{"compound": "otherwise H-covered Si(001)-2×1", "system": "band of the rock of SiH3 bonded to Ge (2 modes per cell) at the reacting site after the step SiH3CH3(g) → SiH3* + CH3* (at neighbouring atoms of two dimers in one row (bare Ge and bare Ge)), 2.4 nm² cell", "method": "DFT (PBEsol)", "remark": "not checked against measurements; the product may have lower forms", "surface-normal component of the infrared intensity per cell [km/mol]": 0.6}
{"compound": "hydroxylated α-Al2O3(0001), with 15.3 bridging OH per nm²", "system": "band of the O-H stretch of hydrogen-bonded OH bonded to two Al and Hf (2 modes per cell) at the reacting site after the step O-H* + HfI4 → O-HfI3* + HI, 1.4 nm² cell", "method": "DFT (PBEsol)", "remark": "not checked against measurements; the product may have lower forms", "surface-normal component of the infrared intensity per cell [km/mol]": 16}
{"compound": "a-SiO₂ (4.1 OH/nm²)", "system": "band of the antisymmetric deformation of CH3 bonded to O (4 modes per cell) at the reacting site after the step O-H* + SiPh(OMe)3 → O-SiPh(OMe)2* + MeOH, cell area 1.5 nm²", "method": "r²SCAN+rVV10", "remark": "not checked against measurements; one small patch, and a learned potential made the glass; the product may have lower forms", "surface-normal component of the infrared intensity per cell [km/mol]": 7.7}
{"compound": "clean AlN(10-10)", "system": "band of the twist of NH2 bonded to Al and N (mixed with the rock of NH2 bonded to Al and N; one mode per cell) at the reacting site after the step N2H4(g) → N2H3* + H* (at two bonded surface atoms (bare Al and bare N)), cell area 1.2 nm²", "method": "rev-vdW-DF2", "remark": "not checked against measurements; the product may have lower forms", "surface-normal component of the infrared intensity per cell [km/mol]": 0.0}
{"compound": "amorphous Si₃N₄ at surface coverages of 4.3 nm⁻² for NH₂ and 4.3 nm⁻² for NH", "system": "band of the N-H stretch of NH bonded to two Si (2 modes per cell), cell area 1.2 nm²", "method": "rev-vdW-DF2", "remark": "not checked against measurements; one small patch, and a learned potential made the glass", "surface-normal component of the infrared intensity per cell [km/mol]": 4.6}
{"compound": "Ge(100)-(2×1):H with one H bonded to each Ge of every dimer", "system": "band of the Ge-N stretch of N bonded to two C and Ge (mixed with the skeletal bend at N bonded to two C and Ge; one mode per cell) at the reacting site after the step Ge-H* + SiMe3(NMe2) → Ge-NMe2* + SiHMe3, cell area 1.3 nm²", "method": "rev-vdW-DF2", "remark": "not checked against measurements; the product may have lower forms", "surface-normal component of the infrared intensity per cell [km/mol]": 6.3}
{"compound": "OH-terminated monoclinic HfO₂(001) (7.6 bridging OH nm⁻²)", "system": "band of the antisymmetric Hf-O stretch of O bonded to three Hf (mixed with the skeletal bend at Hf bonded to seven O; the 3rd highest in wavenumber of 3 such; one mode per cell) at the reacting site after the step O-H* + HfCl4 → O-HfCl3* + HCl, cell area 1.1 nm²", "method": "DFT (PBEsol)", "remark": "not checked against measurements; the product may have lower forms; less sure, as it couples to atoms that were held", "surface-normal component of the infrared intensity per cell [km/mol]": 0.3}
{"compound": "otherwise H-covered Si0.5Ge0.5(001)-2×1", "system": "band of the symmetric Si-H stretch of SiH3 bonded to Si (2 modes per cell) at the reacting site after the step Si2H6(g) → SiH3* + SiH3* (at the two atoms of one dimer (bare Si and bare Si)), 2.5 nm² cell", "method": "DFT (PBEsol)", "remark": "not checked against measurements; the product may have lower forms; rough, from few k-points", "in-plane infrared intensity Ix + Iy per cell [km/mol]": 71}
{"compound": "clean Si0.25Ge0.75(001)-2×1", "system": "band of the Si-Si stretch of SiH2 bonded to two Si (mixed with the Si-Si stretch of SiH3 bonded to Si; motion of the slab's own bonds; one mode per cell) at the reacting site after the step Si2H6(g) → Si2H5* + H* (at the two atoms of one dimer (bare Si and bare Si)), 2.5 nm² cell", "method": "r²SCAN+rVV10", "remark": "not checked against measurements; this method's intensities are noisy on Si and Ge, and weak ones by twofold or more; the product may have lower forms", "surface-normal component of the infrared intensity per cell [km/mol]": 0.6}
{"compound": "hydroxylated wz-ZnO(0001) with 5.6 OH per nm² in bridging positions", "system": "band of the bend of OH bonded to Mo and Zn (the higher in wavenumber of 2 such; one mode per cell) at the reacting site after the step O-H* + MoO2Cl2 → O-MoO2Cl* + HCl, cell area 1.1 nm²", "method": "DFT (PBEsol)", "remark": "not checked against measurements; the slab has an unscreened polarization field; the product may have lower forms; rough, from few k-points", "in-plane infrared intensity Ix + Iy per cell [km/mol]": 110}